Computed values

r2SCAN gives Zr2ON2 (Ibca) a shear modulus of 100 GPa and a Young's modulus of 260 GPa.

r²SCAN+rVV10 predicts that CaPrSiBr (R3m) has a shear modulus of 22 GPa and a Young's modulus of 56 GPa.

r²SCAN+U predicts that CuZnVO4 (R3) has a shear modulus of 19 GPa and a Young's modulus of 54 GPa.

r2SCAN predicts that Ta2Ni4Pt (C2/m) has a shear modulus of 88 GPa and a Young's modulus of 236 GPa.

r2SCAN predicts that TaMoCN (Pmm2) has a shear modulus of 255 GPa and a Young's modulus of 618 GPa.

r²SCAN+U+rVV10 predicts that Be2Ni3O8 (R-3m) has a shear modulus of 111 GPa and a Young's modulus of 275 GPa.

r2SCAN gives ZnAlRhO4 (Imma) a shear modulus of 87 GPa and a Young's modulus of 228 GPa.

r²SCAN+D4 predicts that ZrTaTe6 (Pm) has a shear modulus of 22 GPa and a Young's modulus of 55 GPa.

r2SCAN gives Y5Mg4In17Sn4N30 (P3) a shear modulus of 57 GPa and a Young's modulus of 149 GPa.

r2SCAN gives SrMg2Sb2 (P-3m1) a shear modulus of 29 GPa and a Young's modulus of 71 GPa.

r2SCAN predicts that La2BeO4 (P21/c) has a shear modulus of 59 GPa and a Young's modulus of 153 GPa.

PBEsol predicts that TiSiAs (P4/nmm) has a shear modulus of 106 GPa and a Young's modulus of 253 GPa.

r²SCAN+rVV10 predicts that ordered Cs2ZnSn0.5Ge0.5Te4 (Cc) has a shear modulus of 7 GPa and a Young's modulus of 19 GPa.

r2SCAN predicts that Cu5Zn4Al (P4/mmm) has a shear modulus of 44 GPa and a Young's modulus of 119 GPa.

r2SCAN predicts that LuIr3Si7 (R-3c) has a shear modulus of 133 GPa and a Young's modulus of 324 GPa.

r2SCAN gives Ba2NbSbO6 (R3) a shear modulus of 29 GPa and a Young's modulus of 74 GPa.